Calculated properties

SrCa2Tl3 [P4/mmm, No. 123] by r2SCAN meta-GGA -> ρ 7.14 g/cm³, E_compound − E_competing phases 6 meV/atom, energy of cohesion 2.56 eV atom⁻¹, density of states at the Fermi level 0.47 per eV per atom